Calculated properties

The reaction MoOCl3* + H2 → MoHCl3(OH)* on methyl-functionalized amorphous SiO2 representing SiOCH (Si-CH3 density 2.8 nm⁻², OH density 1.4 nm⁻²) after the surface reaction O-H* + MoOCl4 → O-MoOCl3* + HCl (supercell area 1.45 nm², p_gas = 10 Pa) was studied in transition-state theory on ωB97M-V//r2SCAN+rVV10 (remark: not checked against measurements; one patch of a glass that a learned potential made; the product can fall back, so it assumes a further step that takes 1 s; the reference surface relaxed to a lower form; the slab may have a lower form; with estimated vibrations), where its log10 of the net rate per site in s⁻¹, ignoring competing reactions (150 °C) equals -23.9, its log10 of the net rate per site in s⁻¹, ignoring competing reactions (250 °C) equals -18.9, its log10 of the net rate per site in s⁻¹, ignoring competing reactions (350 °C) equals -17.0 and its log10 of the net rate per site in s⁻¹, ignoring competing reactions (450 °C) equals -16.2.